First-principles data

## RuNi2Ga3 [P4/mmm], (110) surface, 8.5 Å film
BEEF-vdW results
remark: doubtful: it includes the strain energy of another functional's geometry
surface energy: 1.16 J/m2

## YBiV2O8 [I-4m2], (100) surface, 3.6 Å thick
SOGGA results
remark: doubtful: it includes the strain energy of another functional's geometry
surface energy: 0.52 J/m2

## Ag3Cu7 [P4mm], (110) surface, 7.7 Å thick
r²SCAN results
surface energy: 1.38 J/m2

## MgCo4Ga3 [R-3m], (11-20) surface, 6.1 Å film
GGA-PBEsol results
surface energy: 1.94 J/m2

## W2Pt3Pd [Pmm2], (110) surface, 9.0 Å film
PET-OMAD-S (machine-learned potential) results
surface energy: 2.20 J/m2

## FeAl6Si2 [P-62m], (10-10) surface, 11.5 Å thick
BEEF-vdW results
remark: doubtful: it includes the strain energy of another functional's geometry
surface energy: 0.94 J/m2

## YMn2B2 [I4/mmm], (100) surface, 5.1 Å film
GGA-PBEsol results
surface energy: 2.87 J/m2

## V5Al [Cmmm], (100) surface, 8.6 Å thick
GGA-PBEsol results
surface energy: 2.62 J/m2

## Co2NiAl [I-4m2], (100) surface, 7.3 Å thick
MACE-MPA-0 (machine-learned potential) results
surface energy: 2.22 J/m2

## TiNi3Zn2 [P-3m1], (10-10) surface, 3.5 Å thick
GGA-PBEsol results
surface energy: 2.09 J/m2

## ZrAu2Al [Fm-3m], (110) surface, 4.6 Å thick
HSE results
remark: doubtful: it includes the strain energy of another functional's geometry
surface energy: 1.31 J/m2

## Sc4Ru2ZnGa [R-3m], (11-20) surface, 11.4 Å thick
SOGGA results
remark: doubtful: it includes the strain energy of another functional's geometry
surface energy: 1.68 J/m2

## MgSc3Ru2 [P4/mmm], (110) surface, 9.1 Å film
optPBE-vdW results
remark: doubtful: it includes the strain energy of another functional's geometry
surface energy: 1.62 J/m2

## HgZn2S2Se [P3m1], (11-20) surface, 7.9 Å film
HISS+SOC results
remark: doubtful: it includes the strain energy of another functional's geometry
surface energy: 0.34 J/m2

## CaIr2O6 [P-31m], (10-11) surface, 6.6 Å thick
PET-OMat-S (machine-learned potential) results
surface energy: 0.83 J/m2

## ThAsS [P4/nmm], (100) surface, 6.0 Å thick
r²SCAN results
surface energy: 1.11 J/m2

## barium bismuth oxyborate (BaBiBO4) [C2/m], (001) surface, 12.8 Å thick
HSE results
surface energy: 0.19 J/m2

## ZrMnGe2 [P4/nmm], (100) surface, 11.2 Å thick
HISS results
remark: doubtful: it includes the strain energy of another functional's geometry
surface energy: 1.56 J/m2

## Ba3CaMg [Cmcm], (001) surface, 12.5 Å thick
r2SCAN+SOC results
surface energy: 0.35 J/m2

## Ca5Zn4Ga [P4/mmm], (110) surface, 10.2 Å thick
GGA-PBEsol results
surface energy: 0.75 J/m2

## SrGa2Al [Pnma], (001) surface, 5.7 Å film
r2SCAN+SOC results
remark: doubtful: it includes the strain energy of another functional's geometry
surface energy: 0.83 J/m2

## MgMnRhPt [F-43m], (110) surface, 8.6 Å thick
DFT-LDA results
remark: doubtful: it includes the strain energy of another functional's geometry
surface energy: 1.98 J/m2

## V2AlN [P63/mmc], (11-20) surface, 5.7 Å film
r²SCAN results
surface energy: 2.50 J/m2

## Ir2Ni [I4/mmm], (001) surface, 5.4 Å thick
r²SCAN results
surface energy: 3.09 J/m2